Computed values

According to r2SCAN+rVV10, a single Mo adatom on Cu(111) with W in a quarter of its top layer (remark: not checked against measurements; the search for paths was incomplete; the adatom is metastable, as it's lower once it enters or rearranges the surface; it may sink or react before it hops; functionals disagree on its spin; the added element's arrangement is assumed) has a hopping barrier along the easiest diffusion direction of 0.579 eV.

At the RPBE level, Ti_1 on Ta(100) (remark: the same calculation in r2SCAN+rVV10 missed its lab check on barriers) shows a hopping barrier along the easiest diffusion direction of 0.591 eV.

At the RPBE level, Ni_1 on Nb(110) (remark: the same calculation in r2SCAN+rVV10 missed its lab check on barriers) shows a hopping barrier along the easiest diffusion direction of 0.380 eV.

At the r2SCAN+rVV10 level, Fe_1 on Os(0001) (remark: this method missed its lab check on barriers) shows a hopping barrier along the easiest diffusion direction of 0.290 eV.

According to r2SCAN+rVV10, a single Co adatom on Ru(0001) with Cr in a quarter of its top layer (remark: not checked against measurements; the added element's arrangement is assumed) has a hopping barrier along the easiest diffusion direction of 0.468 eV.

According to PBEsol, Mn_1 on Rh(111) (remark: the same calculation in r2SCAN+rVV10 missed its lab check on barriers) has a hopping barrier along the easiest diffusion direction of 0.140 eV.

At the r2SCAN+rVV10 level, a single P adatom on monolayer 1T-PtSe2 (remark: this method missed its lab check on barriers; the adatom is metastable, as it's lower once it enters or rearranges the surface; it may sink or react before it hops) shows a hopping barrier along the easiest diffusion direction of 1.129 eV.

At the rev-vdW-DF2 level, a single cobalt adatom on a bare TaC(100) surface (remark: the same calculation in r2SCAN+rVV10 missed its lab check on barriers; functionals disagree on its spin) shows a hopping barrier along the easiest diffusion direction of 0.099 eV.

At the RPBE level, one Cu atom adsorbed on the Pt(111) slab with an applied equibiaxial tensile strain of 1.5% (remark: not checked against measurements) shows a hopping barrier along the easiest diffusion direction of 0.172 eV.

At the PBEsol level, a single Pt adatom on monolayer h-BN under 1.5% of biaxial tension (remark: the same calculation in r2SCAN+rVV10 missed its lab check on barriers) shows a hopping barrier along the easiest diffusion direction of 0.807 eV.

According to HSE06//r2SCAN+rVV10, a single Ga adatom on one-layer MoS2 (remark: the same calculation in r2SCAN+rVV10 missed its lab check on barriers) has a hopping barrier along the easiest diffusion direction of 0.234 eV.

According to PBEsol, one Ni atom adsorbed on the Ir(111) slab with an applied equibiaxial tensile strain of 1.5% (remark: not checked against measurements; functionals disagree on its spin) has a hopping barrier along the easiest diffusion direction of 0.270 eV.